First-principles data

Within rev-vdW-DF2, the SiH2F adsorbate on Ir(111) (remark: this method missed its lab check) is found to have a formation energy w.r.t. HF(g) + SiH4(g) + H2(g) of -2.34 eV.